DFT results

monoclinic Y₂Be₂[B₂O₆(OH)](OH)₃ (P2₁, No. 4) by r²SCAN+rVV10 → atomic volume 8.0 Å3/atom
monoclinic SnSi₆ (P2₁/m, No. 11) by r2SCAN → atomic volume 21.7 Å3/atom
triclinic Sb₂SiS₅ (P1, No. 1) by r²SCAN+rVV10 → atomic volume 25.3 Å3/atom
tetragonal SrZn₂MoN₄ (I4̄2d, No. 122) by r2SCAN → atomic volume 14.9 Å3/atom
Ti2Co3RuIn2 (Pn-3m) by r2SCAN → atomic volume 14.4 Å3/atom
tetragonal Ti₃Rh₂ (I4/mmm, No. 139) by r2SCAN → atomic volume 15.1 Å3/atom
triclinic NiTeSe₅ (P1, No. 1) by r²SCAN+rVV10 → atomic volume 26.0 Å3/atom
BaZrNbSe5 (P1) by r2SCAN → atomic volume 29.2 Å3/atom
triclinic CuPI₅ (P1, No. 1) by r²SCAN+rVV10 → atomic volume 36.3 Å3/atom
trigonal Ti₃NbP₅ (P3m1, No. 156) by r²SCAN+rVV10 → atomic volume 15.6 Å3/atom
SrBi2NiSe5 (Pnma) by r2SCAN → atomic volume 26.3 Å3/atom
AgScMoO5 (P21/c) by r2SCAN → atomic volume 13.8 Å3/atom
WOs9 (P63/mmc) by r2SCAN → atomic volume 14.2 Å3/atom
rhombohedral LaSn₃Si₃ (R3̄, No. 148) by r2SCAN → atomic volume 24.4 Å3/atom
tetragonal Y₂Cu₃As₄ (P4/nmm, No. 129) by r²SCAN+rVV10 → atomic volume 17.7 Å3/atom
Al2Te3 (Cc) by r²SCAN+rVV10 → atomic volume 31.9 Å3/atom